Simulation summary

Q: What does PBEsol give for IrAuSn4(101) surface (#123) (7.5 Å film)?
A: The calculated band gap is 0.00 eV.